DFT results

BiScTe3 (space group R3m) by r²SCAN+rVV10 → magnetization M 0.00 μB per atom
Mn2Co21B6 (space group Fm-3m) by r²SCAN → bulk modulus B_0 202 GPa
GdAuTe2 (space group P-421m) by r²SCAN → bulk modulus B_0 46 GPa
Co₅Al₄Si(111) (space group P4/mmm, #123) by r²SCAN → surface energy 2.33 J/m²